First-principles data

DFT-r2SCAN gives LiMgZn3Al (space group R3m) a largest normal-mode wavenumber at the simulation cell's Brillouin-zone center of 376.9 cm-1 and a Mg2Zn3Al–Li2Zn3Al mixing energy (R-3m endmembers as reference) of -20.70 meV per atom.
DFT-r2SCAN gives MgNiO2 (space group P4/mmm) a largest normal-mode wavenumber at the simulation cell's Brillouin-zone center of 577.6 cm-1 and a maximum spin magnetic moment on a single atom of 1.701 μB.
DFT-r2SCAN predicts that Ba2ZrTiO6 (space group Fm-3m) has a largest normal-mode wavenumber at the simulation cell's Brillouin-zone center of 779.8 cm-1.
DFT-HSE06 gives Ag2Bi2SeSF4 (space group Amm2) a largest normal-mode wavenumber at the simulation cell's Brillouin-zone center of 393.7 cm-1.
DFT-r2SCAN gives RbTlGeCl5Br (space group Imm2) a largest normal-mode wavenumber at the simulation cell's Brillouin-zone center of 303.5 cm-1 and a Rb2GeCl5Br–Tl2GeCl5Br mixing energy (I4mm endmembers as reference) of 0.680 meV per atom.
PET-OMat-S (machine-learned potential) predicts that EuSn2 (space group P-3m1) has a largest normal-mode wavenumber at the simulation cell's Brillouin-zone center of 146.3 cm-1.
DFT-PBEsol predicts that K2AgSb (space group Cmcm) has a largest normal-mode wavenumber at the simulation cell's Brillouin-zone center of 196.7 cm-1.
DFT-HSE06 gives VPtAl (space group F-43m) a largest normal-mode wavenumber at the simulation cell's Brillouin-zone center of 371.3 cm-1.
DFT-HSE06 predicts that RhPS (space group P213) has a largest normal-mode wavenumber at the simulation cell's Brillouin-zone center of 492.1 cm-1.
r2SCAN+rVV10 gives Zn2MoWS8 (space group P2) a largest normal-mode wavenumber at the simulation cell's Brillouin-zone center of 455.4 cm-1 and a ZnMoS4–ZnWS4 mixing energy (P2/c endmembers as reference) of -0.130 meV per atom.
DFT-HSE06 predicts that delafossite LuAgO2 has a largest normal-mode wavenumber at the simulation cell's Brillouin-zone center of 620.0 cm-1.
DFT-PBEsol gives TiNbC (space group Cm) (remark: doubtful: the cells may differ in a second way, such as a distortion that only some of them made, so their differences needn't come from the stated change) a largest normal-mode wavenumber at the simulation cell's Brillouin-zone center of 672.1 cm-1.
EAM (force field) predicts that Pt5Cu (space group Amm2) has a largest normal-mode wavenumber at the simulation cell's Brillouin-zone center of 191.8 cm-1.
PET-OMat-S (machine-learned potential) predicts that CoPd3 (space group Pm-3m) has a largest normal-mode wavenumber at the simulation cell's Brillouin-zone center of 242.7 cm-1.
DFT-r2SCAN gives Ag2In3Sn (space group Fmm2) (remark: doubtful: the k-mesh, or the interpolation on it, may be too coarse) a largest normal-mode wavenumber at the simulation cell's Brillouin-zone center of 167.6 cm-1.
DFT-r2SCAN gives RbNbF3 (space group Pm-3m) (remark: doubtful: the cells may be in different spin or electronic states, so their differences needn't come from the stated change) a largest normal-mode wavenumber at the simulation cell's Brillouin-zone center of 473.3 cm-1.